First-principles data

## Cs4PtO4 (C2/m), (010) surface, 13.2 Å film
HSE06 hybrid DFT results
remark: doubtful
calculated lowest direct bandgap: 0.366 eV

## MgNi₄O₈ (No. 166), Cl substitutional on O (3-fold site), 1/16 substitution
PBEsol+U results
remark: not the ground state
total spin magnetic moment of the cell: 5 μB
maximum site-projected spin moment: 1.709 μB

## Zr₃Se₄, (001)-cut slab, slab thickness of about 12 Å
r2SCAN meta-GGA results
calculated band gap: 0.00 eV

## MgY₂ScC (No. 123)
DFT-LDA results
density of states within about 0.4 eV of the Fermi energy: 0.950 states/eV per atom